aminated m-HfO2(001) surface with bridging NH2 and bridging OH coverages of 3.8 and 3.8 nm⁻², respectively, surface Hf atom (bonded to 5 O and N, and to Br of the adsorbate; 1.2 Å below the adsorbate-free surface's top heavy atom) beside reacted HBr (split into Br (on Hf) and H (on O)), coverage = 0.95/nm2; PBEsol ΔSCF on r2SCAN+rVV10 geometries (remark: its lab check passed, but had no case like this; the surface is metastable, as it has a lower form; its calibration, in a metal, may not carry over; other products may be lower; less sure for a transition metal in a compound); Hf 4f7/2 core-electron binding energy (CEBE) from the adsorbate-free substrate's vacuum level on a scale anchored to one measured line 20.23 eV